Calculated properties

Compound & Space group & Case & Theory & Remark & Result \\
\hline
Ba2Mg4Sn3Sb & P-4m2 & neutral Ar interstitial, 30-atom cell, from the pure elements & BEEF-vdW & doubtful: it includes the strain energy of another functional's geometry & E$_{f}$ 3.92 eV \\
Au$_{4}$Zn$_{3}$In intermetallic & No. 123 & neutral Zn-on-Au antisite defect (ZnAu), 32-site supercell, all Δμ = 0 relative to the elemental phases & HSE06 & doubtful: it includes the strain energy of another functional's geometry & E$_{f}$ 0.55 eV \\
InGa2As3 & C2221 & - & r2SCAN+SOC & doubtful: it includes the strain energy of another functional's geometry & formation enthalpy -0.42 eV/atom \\
Hf$_{2}$Ni$_{2}$Zn$_{3}$ intermetallic & No. 12 & (001) slab, 11.6-Å-thick slab & HSE06 & - & calculated band gap 0.00 eV \\
Na$_{2}$Sc$_{2}$Ti$_{3}$SnO$_{12}$ & No. 146 & - & vdW-DF3-opt2 & doubtful: it includes the strain energy of another functional's geometry & alloy formation enthalpy from the R3 parent compounds NaScTi$_{2}$O$_{6}$ and NaScSn$_{2}$O$_{6}$ 18.54 meV per atom \\
Cd2Hg2STe3 & R3m & - & Stillinger-Weber (force field) & - & wavenumber of the lowest-lying optical phonon at the Brillouin zone centre (negative if imaginary) 30.53 cm-1 \\
La$_{2}$WMoC$_{3}$ (lanthanum tungsten molybdenum carbide) & No. 8 & (010) slab, 8.5-Å-thick slab & HISS & - & calculated band gap 0.00 eV \\
Sb4S2SeTe3 & Cm & sheet, 1 layer & r2SCAN+D3(BJ) & doubtful & electron affinity (EA) 4.92 eV \\
Mg$_{8}$Au$_{3}$Bi$_{2}$ intermetallic & No. 65 & (010) slab, 14.6-Å-thick slab & SevenNet-l3i5 (machine-learned potential) & - & surface energy σ 0.31 J m⁻² \\
Cs3RbK2Bi2 & P3m1 & Na substituting for Rb, 1 in 4 & PET-MAD-S 1.6+D3(BJ) (machine-learned potential) & - & ΔE$_{sub}$ 0.41 eV \\
L12 TiIr3 & Pm-3m & (311) surface, 6.9 Å film & PBEsol & - & surface energy σ 3.44 J m⁻² \\
V$_{6}$W$_{5}$Mo intermetallic & No. 12 & Ta substituting for W (Ta$_{\mathrm{W}}$) (site 2 of 3), 1 out of 10 & HSE06 & doubtful: it includes the strain energy of another functional's geometry & ΔE$_{sub}$ 0.27 eV \\